Simulation summary

We ran vdW-DF2 on ZnBi2 (#164) and found that its elastic stiffness constant C33 is 29.11 GPa, its elastic stiffness constant C44 is 8.37 GPa, its Poisson's ratio from the Hill-averaged bulk and shear moduli is 0.283, its polycrystalline longitudinal elastic wave velocity vl is 2.107 km s⁻¹, its speed of sound (shear waves, polycrystal) is 1.159 km s⁻¹ and its elastic-constant Debye temperature TD is 118.7 K. We ran DFT-PBEsol on In4GaPSb4 (R3m) and found that its elastic stiffness constant C33 is 88.47 GPa, its elastic stiffness constant C44 is 19.62 GPa, its Poisson's ratio from the Hill-averaged bulk and shear moduli is 0.305, its calculated Vickers hardness (empirical relation) is 3.107 GPa, its polycrystalline longitudinal elastic wave velocity vl is 3.658 km s⁻¹ and its speed of sound (shear waves, polycrystal) is 1.937 km s⁻¹.